Within PBEsol, ordered Ba0.5Sr0.5Hf0.75Zr0.25O3 (space group P4mm, No. 99) is found to have a formation enthalpy of -3.46 eV per atom. Within HSE06, the Cd1 Hg2 S3(11-20) surface (space group P3m1, No. 156) (8.5 Å thick film) is found to have a computed band gap of 1.71 eV.